Formula, Case, Theory, Remark, Local magnetic moment on the Co solute [Bohr magnetons]
Co at the Σ9 (114)[1-10] symmetric tilt grain boundary in fcc Ir, "substituting for Ir, 3.19 solute atoms per nm²", DFT (LDA), a lower structure may exist, 1.04